Compound & Symmetry & Case & Functional & Result \\
\hline
ScMgB4 & Pmma & spin-orbit: if heavy & r2SCAN meta-GGA & resistivity at 300 K of a square wire 8 nm wide in r2SCAN, with any correction for spin-orbit coupling 18.7 μΩ cm \\
Ti5Si3C & P63/mcm & - & r2SCAN meta-GGA & resistivity at 300 K of a square wire 8 nm wide in r2SCAN, with any correction for spin-orbit coupling 44.7 μΩ cm; Drude lifetime of the electrons at 300 K in r2SCAN, with any correction for spin-orbit coupling 8.0 fs; phonon-limited resistivity at 77 K by Ziman's formula in r2SCAN, with any correction for spin-orbit coupling 8.09 μΩ cm; plasma energy in r2SCAN, with any correction for spin-orbit coupling 3.17 eV; rise of the phonon-limited resistivity with temperature at 300 K in r2SCAN, with any correction for spin-orbit coupling 0.390 % per K; ratio of the highest to the lowest resistivity by direction 2.38 \\
Sc4TiN4 & I4/m & spin-orbit: if heavy & r2SCAN meta-GGA & resistivity at 300 K of a square wire 8 nm wide in r2SCAN, with any correction for spin-orbit coupling 50.3 μΩ cm \\
WC-type vanadium(III) nitride & - & spin-orbit: if heavy & r2SCAN meta-GGA & resistivity at 300 K of a square wire 8 nm wide in r2SCAN, with any correction for spin-orbit coupling 86.0 μΩ cm \\
Na5Ca2N & R-3m & spin-orbit: if heavy & r2SCAN meta-GGA & resistivity at 300 K of a square wire 8 nm wide in r2SCAN, with any correction for spin-orbit coupling 14.1 μΩ cm \\
Mg2Cu & Fddd & spin-orbit: if heavy & r2SCAN meta-GGA & resistivity at 300 K of a square wire 8 nm wide in r2SCAN, with any correction for spin-orbit coupling 18.4 μΩ cm \\
LiSc5Zr3N9 & Imm2 & spin-orbit: if heavy & r2SCAN meta-GGA & resistivity at 300 K of a square wire 8 nm wide in r2SCAN, with any correction for spin-orbit coupling 34.1 μΩ cm \\
Zr2CN & R-3m & spin-orbit: if heavy & r2SCAN meta-GGA & resistivity at 300 K of a square wire 8 nm wide in r2SCAN, with any correction for spin-orbit coupling 26.9 μΩ cm \\
CrB-type vanadium monoboride & - & spin-orbit: if heavy & r2SCAN meta-GGA & resistivity at 300 K of a square wire 8 nm wide in r2SCAN, with any correction for spin-orbit coupling 22.2 μΩ cm \\
Li4La5Se7 & P-3m1 & spin-orbit: if heavy & r2SCAN meta-GGA & resistivity at 300 K of a square wire 8 nm wide in r2SCAN, with any correction for spin-orbit coupling 56.4 μΩ cm \\
Y4AsSe3 & P4/mmm & spin-orbit: if heavy & r2SCAN meta-GGA & resistivity at 300 K of a square wire 8 nm wide in r2SCAN, with any correction for spin-orbit coupling 38.4 μΩ cm \\
Mg3In2B2 & R-3m & spin-orbit: if heavy & r2SCAN meta-GGA & resistivity at 300 K of a square wire 8 nm wide in r2SCAN, with any correction for spin-orbit coupling 16.6 μΩ cm \\
Sc2BeSi3 & P6/mmm & spin-orbit: if heavy & r2SCAN meta-GGA & resistivity at 300 K of a square wire 8 nm wide in r2SCAN, with any correction for spin-orbit coupling 47.5 μΩ cm \\
YBeSi & P-6m2 & spin-orbit: if heavy & r2SCAN meta-GGA & resistivity at 300 K of a square wire 8 nm wide in r2SCAN, with any correction for spin-orbit coupling 29.2 μΩ cm \\
Zr2N & I41/amd & spin-orbit: if heavy & r2SCAN meta-GGA & resistivity at 300 K of a square wire 8 nm wide in r2SCAN, with any correction for spin-orbit coupling 67.6 μΩ cm \\
Mg2InB2 & R-3m & spin-orbit: if heavy & r2SCAN meta-GGA & resistivity at 300 K of a square wire 8 nm wide in r2SCAN, with any correction for spin-orbit coupling 14.8 μΩ cm \\
Na2NiBeGa4As3 & R3m & spin-orbit: if heavy & r2SCAN meta-GGA & resistivity at 300 K of a square wire 8 nm wide in r2SCAN, with any correction for spin-orbit coupling 32.3 μΩ cm \\
Sc2SeS & P-6m2 & spin-orbit: if heavy & r2SCAN meta-GGA & resistivity at 300 K of a square wire 8 nm wide in r2SCAN, with any correction for spin-orbit coupling 39.4 μΩ cm \\
Ti5C4O & I4/m & spin-orbit: if heavy & r2SCAN meta-GGA & resistivity at 300 K of a square wire 8 nm wide in r2SCAN, with any correction for spin-orbit coupling 20.8 μΩ cm \\
ZrNiAl2 & Cmcm & spin-orbit: if heavy & r2SCAN meta-GGA & resistivity at 300 K of a square wire 8 nm wide in r2SCAN, with any correction for spin-orbit coupling 42.2 μΩ cm \\
Ba4Nb3O10 & I4/mmm & - & r2SCAN meta-GGA & resistivity at 300 K of a square wire 8 nm wide in r2SCAN, with any correction for spin-orbit coupling 23.0 μΩ cm; Drude lifetime of the electrons at 300 K in r2SCAN, with any correction for spin-orbit coupling 20.0 fs; phonon-limited resistivity at 77 K by Ziman's formula in r2SCAN, with any correction for spin-orbit coupling 1.37 μΩ cm; plasma energy in r2SCAN, with any correction for spin-orbit coupling 3.48 eV; rise of the phonon-limited resistivity with temperature at 300 K in r2SCAN, with any correction for spin-orbit coupling 0.476 % per K; ratio of the highest to the lowest resistivity by direction 7.90 \\
NiCuGaAl & F-43m & spin-orbit: if heavy & r2SCAN meta-GGA & resistivity at 300 K of a square wire 8 nm wide in r2SCAN, with any correction for spin-orbit coupling 18.3 μΩ cm \\
NiZnAl4 & R-3m & spin-orbit: if heavy & r2SCAN meta-GGA & resistivity at 300 K of a square wire 8 nm wide in r2SCAN, with any correction for spin-orbit coupling 17.7 μΩ cm \\
ZrNbSe2 & P-6m2 & spin-orbit: if heavy & r2SCAN meta-GGA & resistivity at 300 K of a square wire 8 nm wide in r2SCAN, with any correction for spin-orbit coupling 39.8 μΩ cm \\